Computed values

The reaction MoOCl4 → MoOCl4* (with its Mo=O added across a bond of the surface's Si, which opens) on non-crystalline SiO2 with an areal fluorine density of 4.1 atoms nm⁻² (1.45 nm² supercell) was studied in optB88-vdW//r2SCAN+rVV10 (remark: r2SCAN+rVV10 missed its lab check on barriers; a higher saddle may lie on the way; one patch of a glass that a learned potential made; the slab has a lower form), where its activation barrier (from the adsorbed state) equals 1.38 eV and its transition-state energy (relative to the separated reactants) equals 0.52 eV. Within HSE06-D3(BJ)//r2SCAN+rVV10, the reaction C2F3O2* + H2O → CF3COOH + OH* at a full inhibitor layer of CF3COOH (bound by CF3COOH + OH* → C2O2F3* + H2O; 4.2 per nm²) on amorphous HfO2 surface with an OH density of 6.7 nm⁻² (1.19 nm² supercell) (remark: r2SCAN+rVV10 missed its lab check on layers' densities and losses; one patch of a glass that a learned potential made) is found to have a reaction energy (from the separated reactants to the adsorbed products) of 0.40 eV and a reaction energy (from the separated reactants to the separated products) of 1.04 eV.